Computed values

Q: What does HISS give for an O vacancy in the near-interface region of SiO2 on polar-face Al0.25Ga0.75N (3.0 Å into the amorphous SiO2 from interface 1, the metal face, (0001), of Al0.25Ga0.75N against SiO2, total charge 0, reaction: Si-Si + H2O → Si-OH + H-Si) (remark: one path at one site in one model; may include a change elsewhere in the stack; not checked against measurements)?
A: The final-state energy on the reaction path, measured from the unreacted neutral site and isolated H2O is -0.72 eV.